Simulation summary

Crystal  Case  Functional  Remark  Energy relative to the bulk rock salt (Fm-3m) phase and free H2O at 0 K [meV per cation]
a free-standing (100) film of 8 cation layers cut from rock salt (Fm-3m) MgO  2×2 cell, with 5 H2O taken up on each face per 35 Å² cell  one-shot HSE06 on r2SCAN+rVV10 orbitals and geometries  not checked against measurements  -91.2